Calculated properties

r2SCAN on HSE06 geometries predicts that the (In(Hf) + Ti(Hf)) complex in monoclinic HfO₂ (charge 0, spin 1/2, about C1 symmetry, nucleus: O with 3 Hf at 2.04 to 2.15 Å, 2.67 Å from the atom with the most spin) (remark: a lower, rearranged state exists; in a test radical the isotropic part was over 25% off the all-electron value) has an isotropic ¹⁷O HFCC of -13.4 MHz and an electron–nuclear dipolar coupling constant T for ¹⁷O (A∥ = A_iso + 2T) of -11.4 MHz.
ωB97M-V without VV10//ωB97X-D3(BJ) gives gaseous Hf(NMe2)3(O2CH) (name: tris(dimethylamido)(formato)hafnium) (remark: not checked against measurements) an orientationally averaged static electronic polarizability of 24.2 Å3.
DD-r2SCAN gives Sn on Si's site next to interstitial F in diamond cubic Si [Fd-3m] (net spin 0 μB at charge +1 and 1 μB at charge 0, in a metastable form at charge +1) (remark: it has rearranged away from the named sites; one charge is never the lowest (negative U); the pair isn't bound at some charges; from an extrapolated curve; such values missed their lab check) a relaxation energy in charge state 0, from the equilibrium geometry of charge state +1 of 0.08 eV and a Huang–Rhys factor for lattice relaxation after the charge-state change +1 → 0, evaluated in charge state 0 of 7.3.
r2SCAN predicts that a Zn atom (bonded to 4 O; 3.00 Å from the defect) at interstitial H (charge -1; as H on metal; nearest metals Zn at 1.6 Å, Zn at 1.7 Å, Zn at 2.8 Å, Zn at 2.8 Å and Ga at 3.0 Å) in amorphous In-Ga-Zn-O (In:Ga:Zn = 2:1:3) (remark: such values missed their lab check; a learned potential made the glass; usually not the lowest form at this charge) has a ⁶⁷Zn quadrupolar coupling constant C_Q of -18.3 MHz and an electric field gradient asymmetry parameter of 0.82.
rev-vdW-DF2 gives Ru(CH3NC(CH3)NCH2)(Me-amd)(CO)2 adsorbed on Al/Ru-terminated RuAl(110) (Me-amd: N,N'-dimethylacetamidinate) a C–O bond length in the adsorbate of 1.25 angstrom.
r2SCAN+rVV10 predicts that the etch step (*O)2SiF(OH) + HF(g) + H2O(g) → (*O)2SiF2 + H2O(g) + H2O(g) (HF replacing OH, with H2O as the proton's relay) on α-quartz SiO2(0001) with 9.7 geminal silanols per nm² (1.44 nm² cell) (remark: this method missed its lab check on barriers) has an Ea (from the adsorbed state) of 0.82 eV, a barrier height relative to the separated reactants of -0.30 eV, a reverse barrier height measured from the adsorbed product state of 0.80 eV and an overall energy barrier (largest increase from any state to a subsequent one, including desorption) of 1.21 eV.
RPBE//r2SCAN+rVV10 predicts that the reaction Ga* + F* + Zn(C2H5)2(g) → Ga(C2H5)* + ZnF(C2H5)(g) at a top Ga atom (originally bonded to 5 F) on amorphous GaF3 (1.39 nm² cell) (remark: not checked against measurements; one site of one small amorphous model) has a reaction energy of ligand uptake of -0.89 eV.
PBEsol gives the band of the bend of OH bonded to two Zn (mixed with the bend of OH bonded to Ga; bend of OH bonded to Al and In; the higher in wavenumber of 2 such; one mode per cell) at the reacting site before the step O-H* + O-AlCl2* → (O)2AlCl* + HCl (earlier: AlCl3 monomer binds at O-H and loses Cl as HCl) on a-InGaZnO₄ surface at a coverage of 6.9 OH/nm² (cell covering 1.2 square nanometres) (remark: not checked against measurements; one small patch, and a learned potential made the glass; other bonds also changed, which the equation doesn't show) an infrared intensity per cell for polarization perpendicular to the surface of 5.8 km/mol.
r2SCAN gives an O atom (bonded to 3 In; 2.39 Å from the defect) at interstitial H (charge -1; as H on metal; nearest metals In at 1.8 Å, In at 1.8 Å, Ga at 3.0 Å, Ga at 3.1 Å and In at 3.3 Å) in a-InGaO (In:Ga = 2:1) (remark: such values missed their lab check; a learned potential made the glass; usually not the lowest form at this charge) a ¹⁷O NMR quadrupolar coupling parameter C_Q of 6.23 MHz and an electric field gradient asymmetry parameter of 0.48.
HSE06-D3//r2SCAN+rVV10 gives WCl5 adsorbed on bare wurtzite ZnO(10-10) (coverage 0.75 per nm², intact) (remark: not checked against measurements; a bond of the surface opens) an E_ads (negative for stable adsorption) of -3.93 eV.
RPBE//rev-vdW-DF2 predicts that SiH3 adsorbed on Ru/Si-terminated CsCl-type RuSi(110) precovered with 8.2 Si per nm² (0.97 nm² cell) (remark: the same calculation in rev-vdW-DF2 missed its lab check on clean surfaces; a pose with a barely broken bond is lower; an adsorbed state may be short-lived) has a ΔEf [SiH₄(g)/H₂(g) reference] of -0.40 eV and a ΔΔE_ads vs. clean surface (positive = weaker binding) of 0.42 eV.
DD-r2SCAN gives Zn(Y) in C-type Y₂O₃ (Y site surrounded by 6 O atoms averaging 2.28 Å away, m_tot(q = -1) = 0 μB, m_tot(q = -2) = 1 μB) (remark: it has rearranged away from the named sites; one charge is never the lowest (negative U); such values missed their lab check) a relaxation energy in charge state -1, from the equilibrium geometry of charge state -2 of 1.84 eV.
harmonic transition-state theory on RPBE//rev-vdW-DF2 predicts that the reaction Mo((CH3)3CN)2(N(CH3)2)2* → Mo((CH3)3CN)2(N(CH3)2)* + N(CH3)2* on Si-terminated tetragonal MoSi2(112) precovered with 1.8 (CH3)3CN per nm² (1.65 nm² of surface per periodic cell) (remark: the barrier may be far too high, as the path may not begin at the reactant's lowest pose; the surface itself rearranges; the layer rearranges into a higher form than its reference, and a lower one may exist; may be too fast, as any rise to the separated fragments isn't counted) has a log10 of the reactive sticking coefficient at 300 °C, neglecting site blocking by the layer of -46.5.
r2SCAN+rVV10 gives one He atom in glassy Na₂Si₂O₅ (at one cell's bottleneck, in a ring of 1 Na, 5 Si and 6 O atoms, centred 1.51 Å from the nearest atom of the undisturbed glass, closest contact He to Na 2.01 Å) (remark: a learned potential made the glass; the top is approximate, as no saddle converged) a jump length across the barrier of 5.0 angstrom, a Δr_max of the glass atoms (initial to final state of the jump) of 0.2 angstrom, an activation energy for that single hop out of the shallower well (coarser computational settings) of 0.43 eV and an Em of that single hop from its lower-energy site (coarser settings) of 0.60 eV.
HSE06 ΔSCF gives an O atom (bonded to 1 Si at 1.67 Å and 1 Al at 1.77 Å with an angle of 127°; 2.3 Å from the defect's centre; 0.9 Å into the amorphous Al2O3 from the interface at the Si face (0001) of 4H-SiC) at an O vacancy (charge +2; 2.9 Å into the amorphous Al2O3 from the interface at the Si face (0001) of 4H-SiC) in a stack of Al2O3 on 4H-SiC(0001) (remark: atoms' shifts narrowly missed their lab check; one small model of the interface; includes a wider rearrangement of the stack; atoms move off their sites) an O 1s CLS vs. mean BE inside defect-free a-Al₂O₃ of -0.53 eV.
PBE0-D3(BJ)//ωB97X-D3(BJ) predicts that the complex formed between Ga(CH₃)₃ and CF₃ prior to the gas-phase abstraction yielding Ga(CH₂)(CH₃)₂ and CHF₃ (doublet state) (remark: not checked against measurements) has a relative enthalpy ΔH at 298 K (isolated reactants taken as zero) of -9.8 kJ mol⁻¹.
binary-encounter-Bethe (BEB) theory on G0W0 levels//ωB97X-D3(BJ) gives gaseous InMe(OH)2 (name: dihydroxo(methyl)indium) (remark: this method missed its lab check) a peak total electron-impact ionisation cross-section of 11.6 Å².
HSE06 on r2SCAN geometries gives an O atom (of a hydroxyl; neighbours Ga at 1.88 Å (which has 4 O), Zn at 2.15 Å (5 O), In at 2.32 Å (6 O); H at 1.023 Å; 1.02 Å from the defect) at interstitial H (charge +1; as a hydroxyl; nearest metals In at 2.5 Å, Ga at 2.6 Å, Zn at 2.6 Å, In at 2.6 Å and In at 2.7 Å) in amorphous In-Ga-Zn-O (In:Ga:Zn = 3:1:1) (remark: such values missed their lab check; a learned potential made the glass) a ¹⁷O NMR quadrupolar coupling parameter C_Q of -3.80 MHz and an electric field gradient asymmetry parameter of 0.75.
r2SCAN+rVV10 predicts that the band of the O-H stretch of weakly hydrogen-bonded OH bonded to Al (3 modes per cell) at the reacting site before the step O-H* + SiMe3(NMe2) → O-SiMe3* + HNMe2 on AlN(10-10), with one OH on each top Al and one H on each top N (0.9 nm² cell) has a min. harmonic freq. in the band of 3751 1/cm and a highest harmonic normal-mode frequency within the band of 3760 1/cm.
PBE0-D3(BJ)/SMD//B3LYP-D4 predicts that Si-Ge bond oxidation in an aqueous medium with H₂O₂ as the oxidizing agent (SiGe represented by a SiH₂(GeH₃)-GeH₃ cluster) (one-step oxidation, 1 extra explicit water, 1 M etchant) (remark: this method missed its lab check; ωB97M-V's barriers for Ge and SiGe are far above those from measured etch rates) has a Gibbs free energy of activation ΔG‡ at 25 °C for the greatest climb from the reactants or any previously reached minimum of 142.2 kJ mol⁻¹ and a decadic logarithm of the Eyring–Polanyi rate per bond in s⁻¹ at 25 °C with etchant at 1 mol dm⁻³ of -12.1.
RPBE//rev-vdW-DF2 predicts that the reaction Al(CH3)2Cl* → Al(CH3)Cl* + CH3* on Al/Ni-terminated NiAl(110) precovered with 3.0 Me-amd per nm² (1.64 nm² cell, Me-amd: N,N'-dimethylacetamidinate) (remark: any barrier to entering the layer is left out) has a transition-state energy relative to the gas-phase reactant of 3.14 eV.
HSE06 on r2SCAN geometries predicts that heavily Te-doped diamond (Fd-3m, doping concentration 2.8 × 10²¹ cm⁻³, 1.56% of C lattice sites) (periodic doping, neutral charge state, lattice vectors held at pristine r2SCAN values, 3m symmetry at the dopant, SOC off) (remark: not checked against measurements; another form is close in energy, and other methods may prefer it) has a valence-band shift ΔEv relative to the undoped crystal, aligned at the host cores of 0.103 eV, a fraction of spectral weight preserved at the valence band edge of 89 % and a Te-projected weight of the valence-band edge of 6.4 %.
harmonic transition-state theory on optB88-vdW//rev-vdW-DF2 predicts that the reaction NH3* → NH2* + H* on Ru(0001) precovered with 2.9 PF3 per nm² (1.02 nm² cell) (remark: the same calculation in rev-vdW-DF2 missed its lab check on clean surfaces' barriers; any barrier to entering the layer is left out) has a log10 of the reactive sticking coefficient at 300 °C, neglecting site blocking by the layer of -2.1.
ωB97M-V/SMD//B3LYP-D4 gives the Si-Cl cleavage reaction between the OH⁻ anion and halogen-etched silicon in aqueous media (cluster model: Si(SiH₃)₃-Cl) (no extra explicit waters, [etchant] = 1 mol/L, direct path with no adduct formed) (remark: this method missed its lab check; no saddle was found, so a constrained structure stands in for it; with so few waters the separated reactants lie too high, so the etchant seems too reactive) a free energy of activation (ΔG‡) measured from the separate reactants for replacing the Si-Cl bond with Si-O at 25 °C of 20.2 kJ mol⁻¹.
r2SCAN ΔSCF predicts that a Zn atom (neighbours O at 1.97, 1.97, 1.99 and 2.04 Å; nearest metal In at 2.93 Å) in amorphous In-Zn oxide (In:Zn = 2:1) (defect-free, quenched sample 8) (remark: not checked against measurements; a learned potential made the glass) has a Zn 2p core-level shift (CLS) from the mean Zn binding energy in the pristine film of 0.25 eV.
optB88-vdW//rev-vdW-DF2 predicts that N₂H₄* dissociation to NH₂NH* + H* on (CH₃)₃CN/Mo(110) with 2.9 (CH₃)₃CN species/nm² (1.75 nm² of surface per periodic cell) (remark: the same calculation in rev-vdW-DF2 missed its lab check on clean surfaces' barriers; the clean surface's cell may differ in width) has a ΔEa,app (covered − clean), with gas-phase reference states of 0.47 eV.
HSE06 on r2SCAN geometries gives SiC (polytype 3C, space group F-43m, dopant Zn, Si-site dopant occupancy 6.25%, concentration 3.0×10²¹ cm⁻³) (neutral dopants in a periodic supercell, undoped r2SCAN lattice parameters, without SOC) (remark: not checked against measurements; its carriers are neither clearly free nor bound) a CBM shift upon doping, with host-core alignment of 0.295 eV, a conduction-band-edge spectral weight after doping of 93 % and a zinc character of the conduction band edge of 4.5 %.
HSE06 on r2SCAN geometries predicts that a Ga atom (bonded to 5 O at 1.86 to 2.11 Å) in a-InGaO (In:Ga = 3:1) (sample 5, generated by quenching, no defect introduced) (remark: such values missed their lab check; a learned potential made the glass) has a ⁷¹Ga QCC (C_Q) of -12.6 MHz.
optB88-vdW//rev-vdW-DF2 gives PF₂ adsorbed on CoSi₂(110) exposing both Co and Si atoms (remark: the same calculation in rev-vdW-DF2 missed its lab check) an E_form (ref. HF(g), PH₃(g), H₂(g)) of -1.71 eV.
LAK on r2SCAN geometries gives a metal with a share of the trapped electrons at interstitial H (charge -1; with two electrons trapped on metals) in amorphous In-Ga-Zn-O (In:Ga:Zn = 5:1:3) (remark: such values missed their lab check, which had only other elements; a learned potential made the glass; most sites may ionize in a larger cell; some sites aren't minima in HSE06; most sites include a lasting rearrangement of the glass; most sites are probably less stable than at charge +1) a mean magnitude of the ¹¹⁵In quadrupolar coupling constant C_Q over the 7 sites coordinated by 5 O of 210 MHz.
HSE06-D3(BJ)//r2SCAN+rVV10 gives the reaction I* + H* → HI(g) (recombinative desorption) at neighbouring atoms of two dimers in one row (Si-I and Ge-H) on otherwise bare Si(001)-2×1 (calculated in a cell of 2.36 square nanometers) (remark: r2SCAN+rVV10 missed its lab check on barriers; a state with two lone dangling bonds may have a lower, spin-polarized form; no saddle was found) an energy barrier of 2.51 eV.
r2SCAN gives an O atom (bonded to 1 In and 2 Ga at 1.81 to 2.07 Å) in amorphous In-Ga-Zn-O (In:Ga:Zn = 1:4:1) (sample 5, generated by quenching, no defect introduced) (remark: such values missed their lab check; a learned potential made the glass) a ¹⁷O NMR quadrupolar coupling parameter C_Q of 4.75 MHz and an electric field gradient asymmetry parameter of 0.40.